[PBE0-D3(BJ)//ωB97X-D3(BJ)] the gas-phase dissociative electron attachment e⁻ + SeMe(OtBu) → Se(OtBu)⁻ + CH3 (remark: not checked against measurements): thermochemical threshold energy at 0 K = 0.77 eV
[CCSD(T)//ωB97X-D3(BJ)] gas-phase ion-pair formation e⁻ + CuCp(CO) → CuCp⁻ + CO⁺ + e⁻ (remark: not checked against measurements; a structure keeps a stray imaginary mode): thermochemical threshold energy at 0 K = 15.32 eV